First-principles data

- silicon dangling bond with two Si neighbors and one O neighbor, near the interface between Si(001) and HfO<sub>2</sub>, 0.4 Å into the Si from interface 1, the upper (001) face of Si against HfO2, total charge 0, reaction: Si-H + H′2 → Si-H′ + HH′: r2SCAN+rVV10 (remark: one path at one site in one model; the products have a lower arrangement; the same calculation in HSE06 missed its lab check) relative energy of the final state (zero = neutral passivated site alone + H<sub>2</sub> gas) 0.26 eV